Calculated properties

Task: estimate the r2SCAN result for an O atom (bonded to 3 Ga; to 4 Ga without the defect; 3.06 Å from the defect) at interstitial H (charge -1; as a hydroxyl; nearest metals Ga at 2.3 Å, Ga at 2.5 Å, Ga at 2.6 Å, Zn at 2.7 Å and Ga at 2.9 Å) in a-Ga-Zn-O (cation ratio Ga:Zn = 5:1) (remark: not checked against measurements; a learned potential made the glass; metals trap two of the electrons; without the cell's charged background, about 0.2 eV higher per unit of positive charge; with the core hole its sign may differ).
Answer: initial-state O 1s core-level shift (CLS) from the mean O binding energy in the defect-free film 0.63 eV and initial-state O 1s core-level shift (CLS) from the same atom's binding energy in the pristine structure -0.29 eV

Q: What does r2SCAN give for an O atom (neighbours In at 2.10 Å (which has 5 O), In at 2.18 Å (5 O), In at 2.19 Å (3 O), In at 2.29 Å (5 O); 2.51 Å from the defect) at an O vacancy holding two H (charge 0; as two H on metals; the missing O was bonded to 4 In; nearest metals In at 2.1 Å, In at 2.2 Å, In at 2.4 Å, In at 2.9 Å and In at 3.9 Å) in amorphous In2O3 (a-In2O3) (remark: not checked against measurements; a learned potential made the glass; with the core hole its sign may differ)?
A: The initial-state O 1s core-level shift (CLS) from the mean O binding energy in the defect-free film is 0.30 eV and the initial-state O 1s core-level shift (CLS) from the same atom's binding energy in the pristine structure is -0.43 eV.

Task: estimate the r2SCAN result for an O atom (bonded to 1 Ga and 2 Zn; 3.78 Å from the defect) at interstitial H (charge +1; as a hydroxyl; nearest metals Zn at 2.2 Å, Zn at 2.5 Å, Ga at 2.7 Å, Zn at 2.7 Å and Ga at 2.8 Å) in a-Ga-Zn-O (cation ratio Ga:Zn = 1:1) (remark: not checked against measurements; a learned potential made the glass; includes a lasting rearrangement of the glass; without the cell's charged background, about 0.2 eV higher per unit of positive charge; with the core hole its sign may differ).
Answer: initial-state O 1s core-level shift (CLS) from the mean O binding energy in the defect-free film -0.29 eV and initial-state O 1s core-level shift (CLS) from the same atom's binding energy in the pristine structure 0.01 eV

Q: What does r2SCAN give for an O atom (bonded to 1 Ga and 3 Zn; 2.76 Å from the defect) at an O vacancy (charge 0; the missing O was bonded to 2 Ga and 1 Zn; nearest metals Ga at 1.0 Å, Ga at 2.0 Å, Zn at 2.4 Å, Zn at 3.1 Å and Zn at 3.6 Å) in amorphous oxide with a metal composition of In:Ga:Zn = 1:3:6 (remark: not checked against measurements; a learned potential made the glass; with the core hole its sign may differ)?
A: The initial-state O 1s core-level shift (CLS) from the mean O binding energy in the defect-free film is 0.11 eV and the initial-state O 1s core-level shift (CLS) from the same atom's binding energy in the pristine structure is -0.28 eV.

Q: What does r2SCAN give for an O atom (bonded to 1 In and 2 Ga; 3.54 Å from the defect) at an O vacancy (charge 0; the missing O was bonded to 2 In and 1 Ga; nearest metals In at 1.8 Å, Ga at 1.8 Å, In at 2.5 Å, Ga at 3.6 Å and Ga at 3.6 Å) in a-In-Ga-O (cation ratio In:Ga = 1:2) (remark: not checked against measurements; a learned potential made the glass; with the core hole its sign may differ)?
A: The initial-state O 1s core-level shift (CLS) from the mean O binding energy in the defect-free film is 0.29 eV and the initial-state O 1s core-level shift (CLS) from the same atom's binding energy in the pristine structure is 0.07 eV.

Q: What does r2SCAN give for an O atom (bonded to 3 In and 2 Zn; 3.32 Å from the defect) at an O vacancy (charge 0; the missing O was bonded to 3 In; nearest metals In at 2.0 Å, In at 2.3 Å, In at 2.6 Å, Zn at 3.2 Å and Zn at 3.3 Å) in a-In-Zn-O (cation ratio In:Zn = 1:1) (remark: not checked against measurements; a learned potential made the glass; it may ionize in a larger cell; with the core hole its sign may differ)?
A: The initial-state O 1s core-level shift (CLS) from the mean O binding energy in the defect-free film is 0.01 eV and the initial-state O 1s core-level shift (CLS) from the same atom's binding energy in the pristine structure is 0.19 eV.

Q: What does r2SCAN give for an O atom (bonded to 2 In and 2 Zn; 3.59 Å from the defect) at interstitial H (charge +1; as a hydroxyl; nearest metals In at 2.7 Å, In at 2.8 Å, In at 3.0 Å, Ga at 3.2 Å and Ga at 3.3 Å) in low-density amorphous InGaZnO4 (5.53 g/cm³) (remark: not checked against measurements; a learned potential made the glass; includes a lasting rearrangement of the glass; without the cell's charged background, about 0.2 eV higher per unit of positive charge; with the core hole its sign may differ)?
A: The initial-state O 1s core-level shift (CLS) from the mean O binding energy in the defect-free film is -0.22 eV and the initial-state O 1s core-level shift (CLS) from the same atom's binding energy in the pristine structure is -0.04 eV.

Q: What does r2SCAN give for an O atom (bonded to 3 Ga; 3.17 Å from the defect) at an O vacancy (charge 0; the missing O was bonded to 1 In and 2 Ga; nearest metals Ga at 1.3 Å, Ga at 1.4 Å, In at 2.6 Å, Ga at 3.3 Å and In at 3.7 Å) in amorphous In-Ga oxide (In:Ga = 1:5) (remark: not checked against measurements; a learned potential made the glass; with the core hole its sign may differ)?
A: The initial-state O 1s core-level shift (CLS) from the mean O binding energy in the defect-free film is 0.07 eV and the initial-state O 1s core-level shift (CLS) from the same atom's binding energy in the pristine structure is 0.06 eV.

Task: estimate the r2SCAN result for an O atom (bonded to 1 Ga and 3 Zn; 2.94 Å from the defect) at an O vacancy holding two H (charge +2; as one H on metal and a hydroxyl; the missing O was bonded to 1 Ga and 3 Zn; nearest metals Zn at 1.7 Å, Zn at 2.0 Å, Zn at 2.9 Å, Ga at 3.0 Å and Zn at 3.1 Å) in a-Ga-Zn-O (cation ratio Ga:Zn = 1:2) (remark: not checked against measurements; a learned potential made the glass; includes a lasting rearrangement of the glass; without the cell's charged background, about 0.2 eV higher per unit of positive charge; with the core hole its sign may differ).
Answer: initial-state O 1s core-level shift (CLS) from the mean O binding energy in the defect-free film 0.43 eV and initial-state O 1s core-level shift (CLS) from the same atom's binding energy in the pristine structure 0.29 eV

Q: What does r2SCAN give for an O atom (bonded to 2 In and 2 Zn; 3.69 Å from the defect) at an O vacancy holding one H (charge -1; as H on metal; the missing O was bonded to 3 In and 1 Ga; nearest metals In at 2.2 Å, In at 2.6 Å, Ga at 2.7 Å, In at 2.8 Å and In at 3.3 Å) in amorphous In-Ga-Zn oxide (In:Ga:Zn = 5:1:6) (remark: not checked against measurements; a learned potential made the glass; it may ionize in a larger cell; metals trap two of the electrons, and in HSE06 such forms are almost never as stable as charge +1; without the cell's charged background, about 0.2 eV higher per unit of positive charge; with the core hole its sign may differ)?
A: The initial-state O 1s core-level shift (CLS) from the mean O binding energy in the defect-free film is -0.07 eV and the initial-state O 1s core-level shift (CLS) from the same atom's binding energy in the pristine structure is -0.10 eV.

Q: What does r2SCAN give for an O atom (neighbours Ga at 1.84 Å (which has 4 O), In at 2.12 Å (6 O), In at 2.15 Å (5 O); 3.04 Å from the defect) at interstitial H (charge -1; as H on metal; nearest metals In at 1.7 Å, In at 2.7 Å, In at 2.9 Å, In at 3.3 Å and In at 3.4 Å) in amorphous In-Ga oxide (In:Ga = 2:1) (remark: not checked against measurements; a learned potential made the glass; usually not the lowest form at this charge; includes a lasting rearrangement of the glass; without the cell's charged background, about 0.2 eV higher per unit of positive charge; with the core hole its sign may differ)?
A: The initial-state O 1s core-level shift (CLS) from the mean O binding energy in the defect-free film is -0.18 eV and the initial-state O 1s core-level shift (CLS) from the same atom's binding energy in the pristine structure is -0.44 eV.

Task: estimate the r2SCAN result for an O atom (bonded to 1 In and 3 Zn; to 1 In and 4 Zn without the defect; 3.19 Å from the defect) at an O vacancy holding two H (charge 0; as two H on metals; the missing O was bonded to 1 In and 3 Zn; nearest metals In at 2.0 Å, Zn at 2.1 Å, Zn at 2.1 Å, Zn at 2.3 Å and In at 3.3 Å) in a-In-Zn-O (cation ratio In:Zn = 1:3) (remark: not checked against measurements; a learned potential made the glass; with the core hole its sign may differ).
Answer: initial-state O 1s core-level shift (CLS) from the mean O binding energy in the defect-free film 0.05 eV and initial-state O 1s core-level shift (CLS) from the same atom's binding energy in the pristine structure -0.10 eV

Task: estimate the r2SCAN result for an O atom (bonded to 1 In and 2 Ga; 3.94 Å from the defect) at interstitial H (charge +1; as a hydroxyl; nearest metals Zn at 2.4 Å, Ga at 2.5 Å, Ga at 2.5 Å, In at 2.7 Å and In at 2.8 Å) in amorphous oxide with a metal composition of In:Ga:Zn = 1:4:1 (remark: not checked against measurements; a learned potential made the glass; without the cell's charged background, about 0.2 eV higher per unit of positive charge; with the core hole its sign may differ).
Answer: initial-state O 1s core-level shift (CLS) from the mean O binding energy in the defect-free film -0.31 eV and initial-state O 1s core-level shift (CLS) from the same atom's binding energy in the pristine structure 0.16 eV

Task: estimate the r2SCAN result for an O atom (bonded to 2 In and 2 Ga; 2.81 Å from the defect) at an O vacancy with one H 2.1 Å away (charge -1; as H on metal; the missing O was bonded to 1 In and 2 Ga; the metals nearest to the vacant site are Ga at 1.6 Å, Ga at 1.6 Å, In at 2.3 Å, Ga at 3.5 Å and Ga at 3.8 Å) in amorphous oxide with a metal composition of In:Ga:Zn = 2:3:1 (remark: not checked against measurements; a learned potential made the glass; metals trap two of the electrons, and in HSE06 such forms are almost never as stable as charge +1; without the cell's charged background, about 0.2 eV higher per unit of positive charge; with the core hole its sign may differ).
Answer: initial-state O 1s core-level shift (CLS) from the mean O binding energy in the defect-free film -0.12 eV and initial-state O 1s core-level shift (CLS) from the same atom's binding energy in the pristine structure 0.02 eV

Q: What does r2SCAN give for an O atom (bonded to 1 In and 2 Ga; 3.41 Å from the defect) at interstitial H (charge -1; as a hydroxyl; nearest metals Ga at 2.4 Å, Ga at 2.7 Å, Ga at 2.7 Å, In at 2.7 Å and In at 2.8 Å) in amorphous oxide with a metal composition of In:Ga:Zn = 1:3:2 (remark: not checked against measurements; a learned potential made the glass; metals trap two of the electrons, and in HSE06 such forms are almost never as stable as charge +1; without the cell's charged background, about 0.2 eV higher per unit of positive charge; with the core hole its sign may differ)?
A: The initial-state O 1s core-level shift (CLS) from the mean O binding energy in the defect-free film is -0.12 eV and the initial-state O 1s core-level shift (CLS) from the same atom's binding energy in the pristine structure is -0.37 eV.

Task: estimate the r2SCAN result for an O atom (bonded to 1 In, 1 Ga and 1 Zn; 2.57 Å from the defect) at an O vacancy (charge 0; the missing O was bonded to 1 In, 1 Ga and 1 Zn; nearest metals In at 1.8 Å, Ga at 2.5 Å, Zn at 2.6 Å, Zn at 2.7 Å and In at 3.3 Å) in amorphous oxide with a metal composition of In:Ga:Zn = 3:2:1 (remark: not checked against measurements; a learned potential made the glass; it may ionize in a larger cell; with the core hole its sign may differ).
Answer: initial-state O 1s core-level shift (CLS) from the mean O binding energy in the defect-free film 0.38 eV and initial-state O 1s core-level shift (CLS) from the same atom's binding energy in the pristine structure 0.38 eV